{"formula": "WMoSeTe3", "sg": "P3m1", "case": "-2.25% biaxial strain in the (0001) plane", "xc": "rev-vdW-DF2", "cell volume per atom [Å3/atom]": 23.3}